{"compound": "LaRhTe", "space_group": "P63/mmc", "method": "r2SCAN meta-GGA", "electric field gradient Vzz at La [×10²¹ V/m²]": -0.70, "La-site field-gradient asymmetry parameter": 0.00, "modulus of the lanthanum nuclear quadrupole coupling e²Qq/h [MHz]": 3.48, "highest La NQR frequency [MHz]": 0.745, "electric field gradient Vzz at Rh [×10²¹ V/m²]": 11.8, "Rh-site field-gradient asymmetry parameter": 0.00}
{"compound": "Ti4GeC2As", "space_group": "P-6m2", "method": "r2SCAN meta-GGA", "imaginary part of the dielectric constant due to interband transitions at 0.5 eV": 51, "imaginary part of the dielectric constant due to interband transitions at 0.75 eV": 34, "imaginary part of the dielectric constant due to interband transitions at 1 eV": 27, "imaginary part of the dielectric constant due to interband transitions at 1.25 eV": 29, "imaginary part of the dielectric constant due to interband transitions at 1.5 eV": 28, "imaginary part of the dielectric constant due to interband transitions at 2 eV": 16}
{"compound": "Ti3SiN", "space_group": "Cmcm", "method": "r2SCAN meta-GGA", "mean Bader basin volume V_Bader of Ti [Å3]": 10.5, "mean Bader basin volume V_Bader of Si [Å3]": 22.0, "mean Bader basin volume V_Bader of N [Å3]": 11.4}
{"compound": "Mg2Rh2Zn", "space_group": "P4/mbm", "method": "r2SCAN meta-GGA", "avg. Bader charge (Mg) [e]": 1.57, "avg. Bader charge (Rh) [e]": -1.58, "avg. Bader charge (Zn) [e]": 0.02}
{"compound": "Sr4CaYCu4Co2O14", "space_group": "C2/m", "method": "r²SCAN+U", "formation energy per atom [eV atom⁻¹]": -2.13}
{"compound": "CaAlTaO5", "space_group": "P21/c", "method": "r2SCAN meta-GGA", "E_above_hull [meV/atom]": 7, "E_coh [eV atom⁻¹]": 6.80, "calculated density [g/cc]": 5.41, "formation enthalpy with spin-orbit coupling [eV atom⁻¹]": -3.317, "SOC-corrected cohesive energy [eV atom⁻¹]": 6.74}
{"compound": "C6H9NO5S", "space_group": "P21", "method": "r²SCAN+rVV10", "electron density-of-states effective mass [mₑ]": 5.7, "effective density of states in the conduction band at 300 K [cm^-3]": 3.5e+20, "gap to the next-higher conduction band [eV]": 0.19, "hole effective mass [mₑ]": 14, "effective hole mass for density of states calculations [mₑ]": 10, "VB effective density of states at 300 K [cm^-3]": 8e+20}
{"compound": "CsV3Br12", "space_group": "R3c", "method": "r²SCAN+U+rVV10", "cesium 5p occupation number per atom": 6.0, "occupied Cs 5p band center relative to the Fermi level [eV]": -7.75, "vanadium 3d occupation number per atom": 3.5, "occupied V 3d band center relative to the Fermi level [eV]": -2.71, "bromine 4p occupation number per atom": 5.3, "occupied Br 4p band center relative to the Fermi level [eV]": -2.68}
{"compound": "K6U2Mo4O21", "space_group": "P-1", "method": "r²SCAN shifted to the HSE06 gap+SOC", "refractive index for 589 nm light polarised at an angle of 23° to the b-axis": 1.80, "index of refraction at 16° to the a-axis for a wavelength of 589 nm": 1.82, "principal refractive index at 589 nm (axis inclined 36° to c)": 1.85}
{"compound": "MgTaF6", "space_group": "P-1", "method": "r2SCAN meta-GGA", "m(Ta) [Bohr magnetons]": 0.40}
{"compound": "Sc5IrPt4", "space_group": "P4/mmm", "method": "r2SCAN meta-GGA", "net magnetization [Bohr magnetons per atom]": 0.01}
{"compound": "Sr2ScWO6", "space_group": "P-1", "method": "r²SCAN+U", "electric field gradient Vzz at Sr [×10²¹ V/m²]": -2.38, "Sr-site field-gradient asymmetry parameter": 0.29, "modulus of the strontium nuclear quadrupole coupling e²Qq/h [MHz]": 17.6, "highest Sr NQR frequency [MHz]": 2.91, "electric field gradient Vzz at Sc [×10²¹ V/m²]": 1.74, "Sc-site field-gradient asymmetry parameter": 0.44}
{"compound": "strontium orthogermanate", "space_group": "I4/mmm", "method": "r2SCAN meta-GGA", "Ge–O nearest-neighbor distance [Å]": 1.90, "Sr–O nearest-neighbor distance [Å]": 2.49}
{"compound": "AgScPuS4", "space_group": "Imma", "method": "r2SCAN meta-GGA", "electron density-of-states effective mass [mₑ]": 17, "effective density of states in the conduction band at 300 K [cm^-3]": 1.8e+21, "E(next same-spin CB) − E(lowest CB) [eV]": 0.00, "hole effective mass [mₑ]": 1.5, "effective hole mass for density of states calculations [mₑ]": 1.8, "VB effective density of states at 300 K [cm^-3]": 6.2e+19}
{"compound": "Al10Si2O19", "space_group": "Pm", "method": "HSE06 hybrid DFT", "calculated energy gap [eV]": 5.79}
{"compound": "Lu2Ta2O7", "space_group": "Fd-3m", "method": "r2SCAN meta-GGA", "solar absorptance of an opaque sample [%]": 74, "luminous transmittance T_lum for a 10 nm thin film [%]": 86, "absorptive part ε2 of the interband dielectric function averaged from 800 to 2500 nm": 10}